Calculated properties

Formula & Symmetry & Case & Theory & Maximum local spin moment [Bohr magnetons] & observed \\
\hline
cesium thallium manganese chloride (Cs2TlMnCl6) & - & thin film exposing the (110) face, thickness t ≈ 8 Å (ordered-cell indices), Br substitution at the outermost Cl sites & DFT-HSE06 & 3.898 & - \\
Ni2GeO4 & Fd-3m, cubic & - & vdW-DF2 & 1.568 & ordered moment 2.2 μB (spinel, for Ni, neutron diffraction) \\